DD-PBE0 on HSE06 geometries predicts that Mn on Ga's site in InGaZnO4 (P2/m) (Ga and Zn ordered in rows, charge +1, spin 3/2, about Cs symmetry, nucleus: Mn with 5 O at 1.78 to 2.02 Å, part of the defect and with the most spin) (remark: not checked against measurements) has a nuclear quadrupole coupling constant of ⁵⁵Mn of 40.2 MHz.